α-gallium mononitride, substitutional lithium impurity at the gallium site, charge -1, spin 1/2, about C3v symmetry, nucleus: Ga with 4 N at 1.93 to 1.96 Å, 1.94 Å from the atom with the most spin, mean of 3 alike / PBEsol on HSE06 geometries / CQ(⁶⁹Ga): 13.8 MHz / site spin magnetisation (Voronoi-cell integration): -0.002 electrons